gallium rhodium selenide (GaRhSe3) [Pnma, orthorhombic], at 600 K | r2SCAN+rVV10 | median free path (heat carriers): 33 nm | median speed (heat carriers): 1.9 km/s | median lifetime (heat carriers): 16 ps
Cs2GeCl6 [Fm-3m, cubic], free holes | HSE06 with spin–orbit coupling | Seebeck coefficient at 600 K (doping 1e+18 per cm³): 802 μV/K | Seebeck coefficient at 600 K (doping 1e+19 per cm³): 604 μV/K | Seebeck coefficient at 600 K (doping 1e+20 per cm³): 406 μV/K | Seebeck coefficient at 600 K (doping 1e+21 per cm³): 208 μV/K
calcium hafnium vanadium oxide (Ca2HfVO6) [P21/c, monoclinic] | r2SCAN+U | vibrational free energy (50 K): 62 meV/atom | vibrational free energy (100 K): 61 meV/atom | vibrational free energy (200 K): 52 meV/atom | vibrational free energy (298 K): 36 meV/atom | vibrational free energy (600 K): -52 meV/atom | vibrational free energy (1000 K): -225 meV/atom
Ti-Pd-Al compound TiPd4Al5 [P4/mmm, tetragonal], at 300 K | r²SCAN (remark: metallic, and in good metals electrons carry most of the heat; the lattice part leaves out scattering by electrons, so may be too high) | lattice thermal conductivity: 3.9 W/(m K) | isotopically pure lattice thermal conductivity: 4.0 W/(m K) | lattice thermal conductivity in 100 nm grains: 3.1 W/(m K) | lattice thermal diffusivity: 1.5 mm²/s | isochoric heat capacity: 2.60 MJ/(m³ K) | heat capacity weighted anharmonic linewidth percent of frequency: 1.5